DFT results

1T-ZrTe2 (P-3m1), Mo substituting for Zr, 1 in 9 by rVV10 -> a 3.982 Å, unit-cell parameter c 6.748 Å, mean distance between the dopant and its 6 nearest neighbours 2.863 Å, ΔV/V (per-atom volumes) -1.557 %
Pd2P (Fm-3m), Zn substituting for Pd, 1 in 16 by DFT (r2SCAN) -> a 5.693 Å, mean distance between the dopant and its 4 nearest neighbours 2.468 Å, ΔV/V (per-atom volumes) 0.121 %